crystal & space group & functional & result \\
\hline
ZrTaIr2 & P4/mmm & HLE17 & electronic DOS in a window of about ±0.2 eV centered on the Fermi energy 0.849 states/eV per atom; mean magnitude of the group velocity on the Fermi surface 3.693 10⁵ m/s \\
LaScP2 & R-3m & DFT-LDA & electronic DOS in a window of about ±0.2 eV centered on the Fermi energy 0.149 states/eV per atom \\